Calculated properties

## Y3Co2Al9 (Immm), neutral Al vacancy (10-fold site), 28-atom cell
TM results
density of states within about 0.4 eV of the Fermi energy: 0.506 states/eV per atom

## lanthanum cobalt nickel arsenide LaCoNiAs2 (Cmme), P_As (4-fold site), 1 in every 12 substituted
r2SCAN+SOC results
density of states within about 0.4 eV of the Fermi energy: 0.563 states/eV per atom

## platinum rhodium sulfide PtRh2S4 (I41/amd), Sb_S, 1 in every 16 substituted
LDA results
density of states within about 0.4 eV of the Fermi energy: 0.506 states/eV per atom

## calcium manganese palladium arsenide Ca2MnPd3As4 (P-4m2), Pd_As× (site 2 of 3), 30 atoms/cell
r2SCAN+rVV10 results
density of states within about 0.4 eV of the Fermi energy: 0.404 states/eV per atom
spin polarisation of the electronic states near the Fermi level: 10.19 %
total spin moment per cell: 11.96 μ_B
max. atomic spin moment ms: 4.074 μ_B

## ScHfPt4In2 intermetallic (P-6m2)
r2SCAN-L results
density of states within about 0.4 eV of the Fermi energy: 0.509 states/eV per atom

## Pd4Ni2Ge2Si (Amm2)
optB88-vdW results
density of states within about 0.4 eV of the Fermi energy: 0.286 states/eV per atom

## CoIn5 intermetallic (I4/mcm), Ni_Co, 1 in every 4 substituted
rMS-RPBEl results
density of states within about 0.4 eV of the Fermi energy: 0.481 states/eV per atom

## B1 InAs, Hf_In, 1 in every 16 substituted
HSE06 results
density of states within about 0.4 eV of the Fermi energy: 0.421 states/eV per atom

## Mn3Pd4Zn intermetallic (I4/mmm)
r2SCAN+rVV10 results
density of states within about 0.4 eV of the Fermi energy: 0.290 states/eV per atom
max. atomic spin moment ms: 4.240 μ_B

## calcium palladium platinum germanide CaPdPtGe2 (I-4m2)
PBEsol results
density of states within about 0.4 eV of the Fermi energy: 0.505 states/eV per atom

## YPd5Sn intermetallic (P4/mmm), Y_Sn×, 28 atoms/cell
r2SCAN results
density of states within about 0.4 eV of the Fermi energy: 0.249 states/eV per atom

## β-MoGe2, Mn_Ge, 10% Mn-doped
PBEsol results
density of states within about 0.4 eV of the Fermi energy: 0.364 states/eV per atom
spin polarisation of the electronic states near the Fermi level: 24.55 %
total spin moment per cell: 3.295 μ_B
max. atomic spin moment ms: 3.281 μ_B